DFT results

ordered BeZnSe$_{1.5}$Te$_{0.5}$ (space group #25)
functional: GGA-PBE
static permittivity: 9.8

B2 PtAl (space group Pm-3m)
functional: GGA-PBEsol
lattice constant a: 3.060 Å

GeBrI (space group #156), freestanding sheet, layer count 2
functional: DFT-LDA
cleavage energy: 0.17 J/m²

ZrSiC$_2$(11$\bar{2}$0) (space group #160), 9.9 Å thin film
functional: GGA-PBE
mean distance to the nearest neighbour: 1.945 Å
distance between the film's outermost nuclei: 8.705 Å
shortest distance between two atoms: 1.826 Å

Re$_2$C (space group #194), neutral O interstitial, 24-atom simulation cell, C-rich chemical potentials
functional: revTPSS
remark: doubtful: it includes the strain energy of another functional's geometry
defect formation energy: 3.14 eV

ε-molybdenum trioxide, freestanding sheet, layer count 2
functional: r²SCAN+rVV10
ionization potential: 8.86 eV
experimental value: MoO3 (Pnma): ionisation energy 9.5 eV

Cu$_3$Sn (space group #194)
functional: DFT-LDA
density of states within about 0.4 eV of the Fermi level: 0.258 states/eV per atom

NbWSe3Te (space group P3m1), neutral Cu interstitial, 24-atom cell, from the pure elements
functional: r²SCAN
remark: doubtful: it includes the strain energy of another functional's geometry
defect formation energy: 0.51 eV

germanium-I(001), H-terminated 17.3 Å slab
functional: GGA-PBEsol
calculated smallest direct gap: 0.379 eV

Ta2NbC3 (space group I4/mmm), (001) surface, 20.2 Å film
functional: GGA-PBE
surface energy: 1.39 J/m²

LaRhSi$_3$(100) (space group #107), 4.2 Å thin film
functional: r²SCAN
remark: doubtful: it includes the strain energy of another functional's geometry
surface energy: 1.26 J/m²

ordered Al$_{0.5}$In$_{1.5}$O$_3$ (space group #146)
functional: DFT-LDA
transverse speed of sound in a polycrystal: 3.447 km/s
elastic Debye temperature: 512.2 K

tungsten dioxide (space group #63)
functional: GGA-PBEsol
lattice constant a: 5.066 Å
lattice constant b: 4.803 Å
lattice constant c: 4.767 Å

K2LiAs (space group Cmcm)
functional: HSE
calculated band gap: 1.23 eV

ScSb$_3$Se$_2$Te$_4$ (space group #8), neutral vacancy on the Te sublattice (site 3 of 4), 30-atom simulation cell
functional: PBE+D3(BJ)
mean outward shift of the defect site's first shell of neighbours: -0.171 Å
largest shift of a host atom: 0.386 Å

CdTeMoO$_6$ (space group #113), freestanding sheet, layer count 2
functional: GGA-PBE
ionization potential: 7.95 eV